Ag2RbCs3P2 (space group Pm) / r2SCAN+rVV10 shifted to the HSE06 gap / real part of the refractive index at 589 nm with the electric field 33° off the a axis: 2.57 / refractive index at 589 nm at 51° to the c axis: 3.30 / refractive index along the b axis at 589 nm: 3.44
Ho2O2CN2 (space group P-3m1) / r2SCAN shifted to the HSE06 gap / refractive index perpendicular to the c axis at 589 nm: 1.86 / index of refraction along c at a wavelength of 589 nm: 2.22
ScAgSrTe3 (space group Cmcm) / r2SCAN+rVV10 shifted to the HSE06 gap / refractive index n_a at 589 nm: 3.64 / refractive index along the b axis at 589 nm: 3.48 / index of refraction along c at a wavelength of 589 nm: 4.13
VMg2Br6 (space group P-31m) / r2SCAN+U+rVV10 shifted to the HSE06 gap / refractive index perpendicular to the c axis at 589 nm: 1.90 / index of refraction along c at a wavelength of 589 nm: 1.86
ZnAg3Na3Cl8 (space group R-3m) / r2SCAN shifted to the HSE06 gap / refractive index perpendicular to the c axis at 589 nm: 1.81 / index of refraction along c at a wavelength of 589 nm: 1.78
C26H38Cl2N2O4Ru2 (space group P-1) / r2SCAN+rVV10 shifted to the HSE06 gap / 589 nm index of refraction with vibration direction approximately normal to (100): 1.75 / real part of the refractive index at 589 nm with the electric field 41° off the b axis: 1.78 / refractive index at 589 nm at 22° to the c axis: 1.85
Ga3Ir (space group P4_2/mnm) / r2SCAN shifted to the HSE06 gap / refractive index perpendicular to the c axis at 589 nm: 5.06 / index of refraction along c at a wavelength of 589 nm: 3.56
Cs5AsSe4Cl2 (space group Amm2) / r2SCAN+rVV10 shifted to the HSE06 gap / refractive index n_a at 589 nm: 1.95 / refractive index along the b axis at 589 nm: 1.96 / index of refraction along c at a wavelength of 589 nm: 1.94
GaSO5H (space group C2/c) / r2SCAN shifted to the HSE06 gap / 589 nm index of refraction with vibration direction approximately normal to (100): 1.66 / refractive index at 589 nm at 7° to the c axis: 1.67 / refractive index along the b axis at 589 nm: 1.68
C6H16MgO8 (space group P21/c) / r2SCAN+rVV10 shifted to the HSE06 gap / real part of the refractive index at 589 nm with the electric field 4° off the a axis: 1.53 / refractive index along the b axis at 589 nm: 1.53 / refractive index at 589 nm approximately along c*: 1.56
BeN6O14 (space group Fdd2) / r2SCAN+rVV10 shifted to the HSE06 gap / refractive index n_a at 589 nm: 1.90 / refractive index along the b axis at 589 nm: 1.82 / index of refraction along c at a wavelength of 589 nm: 1.86
Rb2TiIBr5 (space group I4mm) / r2SCAN+rVV10 shifted to the HSE06 gap / refractive index perpendicular to the c axis at 589 nm: 2.39 / index of refraction along c at a wavelength of 589 nm: 2.53
Ba2SrNpO6 (space group P21/c) / r2SCAN shifted to the HSE06 gap / refractive index at 589 nm at 46° to the c axis: 1.96 / refractive index along the b axis at 589 nm: 1.96 / real part of the refractive index at 589 nm with the electric field 11° off the a axis: 1.97
C14H28Cu2O20 (space group P-1) / r2SCAN+rVV10 shifted to the HSE06 gap / real part of the refractive index at 589 nm with the electric field 56° off the a axis: 1.56 / real part of the refractive index at 589 nm with the electric field 36° off the a axis: 1.79 / refractive index at 589 nm at 29° to the c axis: 1.80
AlHCl4 (space group C2/c) / r2SCAN+rVV10 shifted to the HSE06 gap / refractive index along the b axis at 589 nm: 1.66 / refractive index at 589 nm at 26° to the c axis: 1.67 / real part of the refractive index at 589 nm with the electric field 30° off the a axis: 1.82
SnCrSr2O6 (space group P4/mmm) / r2SCAN+U shifted to the HSE06 gap / refractive index perpendicular to the c axis at 589 nm: 2.18 / index of refraction along c at a wavelength of 589 nm: 2.28
K2FeGeTe4 (space group I-42m) / r2SCAN+rVV10 shifted to the HSE06 gap / refractive index perpendicular to the c axis at 589 nm: 2.83 / index of refraction along c at a wavelength of 589 nm: 2.56
PuCs2O2Cl4 (space group C2/m) / r2SCAN+rVV10 shifted to the HSE06 gap / real part of the refractive index at 589 nm with the electric field 43° off the a axis: 1.79 / refractive index at 589 nm at 33° to the c axis: 1.80 / refractive index along the b axis at 589 nm: 1.83
chromium jarosite (KCr3S2O14H6) / r2SCAN+U shifted to the HSE06 gap / refractive index perpendicular to the c axis at 589 nm: 1.74 / index of refraction along c at a wavelength of 589 nm: 1.71
Pd3Sr2O8 (space group C2/m) / r2SCAN shifted to the HSE06 gap / RI (589 nm, ⊥ bc plane): 2.36 / index of refraction along c at a wavelength of 589 nm: 2.62 / refractive index along the b axis at 589 nm: 2.63
Ba3SrU2O9 (space group C2) / r2SCAN+U shifted to the HSE06 gap / refractive index at 589 nm at 19° to the c axis: 2.00 / real part of the refractive index at 589 nm with the electric field 18° off the a axis: 2.01 / refractive index along the b axis at 589 nm: 2.02
KH4Cl5 (space group I4_1/a) / r2SCAN shifted to the HSE06 gap / refractive index perpendicular to the c axis at 589 nm: 1.54 / index of refraction along c at a wavelength of 589 nm: 1.52
RbTiCl5 (space group Imm2) / r2SCAN+rVV10 shifted to the HSE06 gap / refractive index n_a at 589 nm: 1.82 / refractive index along the b axis at 589 nm: 1.74 / index of refraction along c at a wavelength of 589 nm: 1.74
Ba3TeO6 (space group R-3) / r2SCAN shifted to the HSE06 gap / refractive index perpendicular to the c axis at 589 nm: 1.92 / index of refraction along c at a wavelength of 589 nm: 1.89
Cu2MgSiTe4 (space group I-42m) / r2SCAN+rVV10 shifted to the HSE06 gap / refractive index perpendicular to the c axis at 589 nm: 3.51 / index of refraction along c at a wavelength of 589 nm: 3.78
C7H3Cl2N (space group C2/m) / r2SCAN+rVV10 shifted to the HSE06 gap / refractive index at 589 nm at 26° to the c axis: 1.54 / refractive index along the b axis at 589 nm: 2.07 / real part of the refractive index at 589 nm with the electric field 15° off the a axis: 2.07
Au2MgHF11 (space group P2_1/c) / r2SCAN+rVV10 shifted to the HSE06 gap / refractive index along the b axis at 589 nm: 1.66 / real part of the refractive index at 589 nm with the electric field 7° off the a axis: 1.70 / refractive index at 589 nm approximately along c*: 1.70
FeCaTlCl5 (space group C2/c) / r2SCAN+U+rVV10 shifted to the HSE06 gap / refractive index at 589 nm at 19° to the c axis: 1.79 / real part of the refractive index at 589 nm with the electric field 41° off the a axis: 1.81 / refractive index along the b axis at 589 nm: 1.83
V2MnBr6 (space group C2/m) / r2SCAN+U+rVV10 shifted to the HSE06 gap / real part of the refractive index at 589 nm with the electric field 27° off the a axis: 1.97 / refractive index along the b axis at 589 nm: 2.05 / refractive index at 589 nm at 43° to the c axis: 2.05
C16H12N2O3 (space group P-1) / r2SCAN+rVV10 shifted to the HSE06 gap / real part of the refractive index at 589 nm with the electric field 38° off the b axis: 1.59 / real part of the refractive index at 589 nm with the electric field 16° off the a axis: 2.13 / refractive index at 589 nm at 45° to the c axis: 2.19
Zn2BO4H (space group P2_1) / r2SCAN shifted to the HSE06 gap / real part of the refractive index at 589 nm with the electric field 41° off the a axis: 1.57 / refractive index along the b axis at 589 nm: 1.64 / refractive index at 589 nm at 49° to the c axis: 1.65
K2Se2O7 (space group C2/c) / r2SCAN shifted to the HSE06 gap / refractive index at 589 nm at 14° to the c axis: 1.66 / real part of the refractive index at 589 nm with the electric field 18° off the a axis: 1.67 / refractive index along the b axis at 589 nm: 1.67